First-principles data

[r2SCAN] In9Zn4Ca11 in Cmmm, no. 65: avg. Bader vol. (Ca) = 15.5 Å³, avg. Bader vol. (Zn) = 27.3 Å³, avg. Bader vol. (In) = 39.1 Å³
[r2SCAN] NiHfAs in P-6m2, no. 187: avg. Bader vol. (Hf) = 13.8 Å³, avg. Bader vol. (Ni) = 14.1 Å³, avg. Bader vol. (As) = 18.9 Å³
[r2SCAN] Rb2K2F5 in Cmce: avg. Bader vol. (Rb) = 25.7 Å³, avg. Bader vol. (K) = 18.0 Å³, avg. Bader vol. (F) = 17.1 Å³
[r2SCAN] In2Ca8Ge in C2/m, no. 12: avg. Bader vol. (Ca) = 19.3 Å³, avg. Bader vol. (In) = 69.2 Å³, avg. Bader vol. (Ge) = 61.2 Å³
[r2SCAN] GaRhRuSc in Pmmm, no. 47: avg. Bader vol. (Sc) = 9.2 Å³, avg. Bader vol. (Ru) = 18.5 Å³, avg. Bader vol. (Rh) = 18.4 Å³, avg. Bader vol. (Ga) = 12.8 Å³
[r2SCAN] La3O7P in C2/m, no. 12: avg. Bader vol. (La) = 19.5 Å³, avg. Bader vol. (P) = 2.8 Å³, avg. Bader vol. (O) = 15.5 Å³
[r2SCAN+rVV10] V2WSe6 in C2/m: avg. Bader vol. (V) = 9.6 Å³, avg. Bader vol. (W) = 14.3 Å³, avg. Bader vol. (Se) = 25.6 Å³
[r2SCAN] NbTi2K3O8 in P-3m1, no. 164: avg. Bader vol. (K) = 18.9 Å³, avg. Bader vol. (Ti) = 8.4 Å³, avg. Bader vol. (Nb) = 8.9 Å³, avg. Bader vol. (O) = 16.8 Å³
[r2SCAN+rVV10] NbTe2 in Fmm2: avg. Bader vol. (Nb) = 16.0 Å³, avg. Bader vol. (Te) = 34.1 Å³
[r2SCAN] Ni2FeP in Pnma, no. 62: avg. Bader vol. (Fe) = 10.8 Å³, avg. Bader vol. (Ni) = 10.8 Å³, avg. Bader vol. (P) = 12.8 Å³
[r2SCAN] V6SnSb in Pm-3: avg. Bader vol. (V) = 12.5 Å³, avg. Bader vol. (Sn) = 21.7 Å³, avg. Bader vol. (Sb) = 22.6 Å³
[r2SCAN] ZrTi3Zn in Cmcm: avg. Bader vol. (Zr) = 18.5 Å³, avg. Bader vol. (Ti) = 16.1 Å³, avg. Bader vol. (Zn) = 22.6 Å³